Calculated properties

* NaAu2PO4 (space group I-42m): BLYP (remark: doubtful: it includes the strain energy of another functional's geometry) ΔEf -1.1 eV/atom
* Cu2CdSiSe2Te2 (space group Fmm2, No. 42): HSE06 ΔEf -0.4 eV/atom